DFT results

Formula & Space group & Functional & Volume [Å³/atom] \\
\hline
Cu5Ag3 intermetallic & I4/mmm & DFT-r2SCAN & 13.7 \\